Calculated properties

formula, case, functional, remark, result
TiF4 on an otherwise clean Rh(111) surface, "coverage 1.01 per nm², intact", vdW-DF2, the same calculation in r2SCAN+rVV10 missed its lab check, adsorption energy (negative if bound) -0.18 eV
N at the Σ11 (332)[1-10] symmetric tilt grain boundary in bcc Mo, one solute atom per 0.93 nm², r2SCAN, only its sign was checked against measurements, Rice-Wang change in the work of separation per solute atom (negative if embrittling) (solute left where the cleavage finds it) 0.12 eV; change in the work of separation per area (solute left where the cleavage finds it) 0.02 J/m²